First-principles data

According to r²SCAN, In2Ga2PAs3 (space group R3m, no. 160) has a formation energy of -0.40 eV per atom.
At the SevenNet-0 (machine-learned potential) level, yttrium borate (space group R-3c, no. 167) shows a formation energy of -2.29 eV per atom.
At the PBE level, CdMn5S6 (space group C2/m, no. 12) (remark: not the ground state; doubtful) shows a formation energy of -0.41 eV per atom.
At the PET-OMAD-S+D3(BJ) (machine-learned potential) level, magnesium germanium nitride (space group R3m, no. 160) shows a formation energy of -0.57 eV per atom.